crystal, symmetry, system, theory, remark, result
TiTaSbO₆, P3̄1c, -, r2SCAN meta-GGA, -, mean Bader basin volume (Ti) 6.8 Å³; mean Bader basin volume (Ta) 9.0 Å³; mean Bader basin volume (Sb) 15.6 Å³; mean Bader basin volume (O) 13.4 Å³
ThOs4P12, Im-3, -, r2SCAN meta-GGA, -, r2SCAN gap without the coupling 0.50 eV
La₆CoNiAg₂, R3̄, -, r2SCAN meta-GGA, -, volume 29.7 Å³ per atom
C₉H₇N₃OS, P1̄, -, r2SCAN+rVV10, -, mean electron mass 8.00 electron masses
ZnAu₂(CN)₈·8H₂O, P1̄, -, r2SCAN+rVV10, -, elastic constant (C45) -2.2 GPa; elastic constant (C46) -0.3 GPa; elastic constant (C56) 0.1 GPa
Cm(IO₃)₃, P2₁/c, -, r2SCAN meta-GGA, -, "electrons per atom (filled shells, Cm 6d) 1.2; band centre from the valence band top (filled shells, Cm 6d) -3.66 eV; electrons per atom (filled shells, Cm 5f) 7.1; band centre from the valence band top (filled shells, Cm 5f) -0.46 eV; electrons per atom (filled shells, I 5p) 2.2; band centre from the valence band top (filled shells, I 5p) -5.27 eV"
Nb₂FeGa₃, P6₃/mmc, -, r2SCAN meta-GGA, "metallic, and in good metals electrons carry most of the heat", bulk over shear modulus 1.70; longitudinal sound speed 5.94 km/s; transverse sound speed 3.41 km/s; mean sound speed 3.79 km/s; Debye temperature 460 K; minimum lattice thermal conductivity 1.2 W/(m K)
TaNb₆Ga, Pm3̄, -, r2SCAN meta-GGA, -, states at the Fermi level per eV per atom of its element (Ta 5d) 0.66; states at the Fermi level per eV per atom of its element (Nb 4d) 0.76; states at the Fermi level per eV per atom of its element (Ga 4s) 0.014; states at the Fermi level per eV per atom of its element (Ga 4p) 0.13
NaIF₄, I4/mcm, -, r2SCAN meta-GGA, -, volume 15.7 Å³ per atom
Tm(SO₄)(OH), P2₁/c, -, r2SCAN meta-GGA, -, hole mass (at 4° from a) 5.5 m_e; hole mass (along b) 6.3 m_e; hole mass (at 4° from the normal to the ab plane) 15 m_e
Y2Cr4Si3C3, C2/c, -, r2SCAN meta-GGA, -, energy of formation -0.35 eV per atom
AgAu₂Sn₃, Pnma, -, r2SCAN meta-GGA, -, states at the Fermi level 0.33 per eV per atom
La₄GaSe₃, Pm3̄m, -, r2SCAN+rVV10, -, shear modulus 39.3 GPa; Young's modulus 99.1 GPa; Poisson ratio 0.26; density 6.23 g/cm³; hydrostatic bulk modulus 68.6 GPa; universal anisotropy index 1.6
MnV2Se4, C2/m, -, r2SCAN meta-GGA, -, elastic constant (C11) 112 GPa; elastic constant (C12) 32.0 GPa; elastic constant (C13) 35.8 GPa; elastic constant (C22) 135 GPa; elastic constant (C23) 45.0 GPa; elastic constant (C33) 121 GPa
CaTiTeO6, P-31c, -, HSE06 hybrid DFT, -, calculated least direct gap 4.50 eV; calculated band gap with spin-orbit coupling 4.42 eV; calculated least direct gap with spin-orbit coupling 4.49 eV
La₂AlSn₂, C2/m, -, r2SCAN meta-GGA, -, plasma frequency 1.67 eV; rms Fermi velocity 3.46 ×10⁵ m/s; resistivity times mean free path 64.8 ×10⁻¹⁶ Ω m²; lowest plasma frequency 1.34 eV; highest plasma frequency 1.92 eV; resistivity times mean free path along best axis 51.5 ×10⁻¹⁶ Ω m²
BaAgHgF₆, P1, -, r2SCAN meta-GGA, -, volume 17.9 Å³ per atom
Sc₆PtBi₂, P6̄2m, -, r2SCAN meta-GGA, -, states at the Fermi level per eV per atom of its element (Sc 3d) 0.85; states at the Fermi level per eV per atom of its element (Pt 5d) 0.15; states at the Fermi level per eV per atom of its element (Bi 6s) 0.008; states at the Fermi level per eV per atom of its element (Bi 6p) 0.055
La4Ni2Zn3, P2/m, -, r2SCAN meta-GGA, "metallic, and in good metals electrons carry most of the heat", bulk over shear modulus 2.35; longitudinal sound speed 3.41 km/s; transverse sound speed 1.78 km/s; mean sound speed 1.99 km/s; Debye temperature 207 K; minimum lattice thermal conductivity 0.47 W/(m K)
BaCaPtSi₃, Fmmm, -, r2SCAN meta-GGA, -, quadrupole coupling size (Ca) 1.20 MHz; highest NQR line (Ca) 0.241 MHz
MgTiCoPt, F-43m, -, r2SCAN meta-GGA, -, colour CIELAB (L*) 80; colour CIELAB (a*) -2; colour CIELAB (b*) 0.00; colour CIELAB (C*) 2
Na₂RuO₄, P2₁/c, 99Ru Mössbauer effect, r2SCAN meta-GGA, -, mean isomer shift against Ru metal 0.41 mm/s
NiRh₂F₁₂, P1̄, -, r2SCAN+U+rVV10, -, bulk modulus 31 GPa
Cs3KBr4, Cmmm, -, HSE06 hybrid DFT, -, calculated least direct gap 5.48 eV; calculated band gap with spin-orbit coupling 5.29 eV; calculated least direct gap with spin-orbit coupling 5.29 eV
Cu(H2PO2)2, Pbca, -, r2SCAN+rVV10 shifted to the HSE06 gap, -, refractive index at 589 nm (along a) 1.70; refractive index at 589 nm (along b) 1.72; refractive index at 589 nm (along c) 1.71
FrTiPo₂, C2/c, -, r2SCAN+rVV10, -, nearest neighbours (Ti–Po) 2.75 Å; nearest neighbours (Fr–Po) 4.02 Å
Zr₂MnFe, Fm3̄m, -, r2SCAN meta-GGA, -, magnetisation 0.62 T; spin polarisation at Fermi level -34 %
Hf3NbC2N2, R-3m, -, r2SCAN meta-GGA, -, wavelength (dip in reflectance) 460 nm; reflectance (dip in reflectance) 18 %
La₆O₅N, C2/m, -, r2SCAN meta-GGA, -, elastic constant (C44) 78.6 GPa; elastic constant (C55) 78.5 GPa; elastic constant (C66) 65.6 GPa; elastic constant (C15) -17.7 GPa; elastic constant (C25) 17.6 GPa; elastic constant (C35) 0.3 GPa
CaLaNi₄In₂, Pmm2, -, r2SCAN meta-GGA, -, field gradient Vzz (Ca) 1.54 ×10²¹ V/m²; field gradient's asymmetry (Ca) 0.04; quadrupole coupling size (Ca) 1.52 MHz; highest NQR line (Ca) 0.326 MHz; field gradient Vzz (La) 4.37 ×10²¹ V/m²; field gradient's asymmetry (La) 0.96
Ba2GeSe2S2, P21/m, -, r2SCAN meta-GGA, -, r2SCAN gap without the coupling 2.13 eV
ordered Ba₁.₅Sr₀.₅YSbO₆, R3, -, r2SCAN meta-GGA, -, elastic constant (C11) 229 GPa; elastic constant (C12) 107 GPa; elastic constant (C13) 93.6 GPa; elastic constant (C33) 230 GPa; elastic constant (C44) 71.6 GPa; elastic constant (C14) -1.2 GPa